DFT results

formula  symmetry  system  functional  remark  highest phonon wavenumber at q = 0 (without LO–TO splitting) [cm^-1]
TiN  Fm$\bar{3}$m, no. 225  using the ZrN cell parameters  RPBE  without LO-TO splitting  224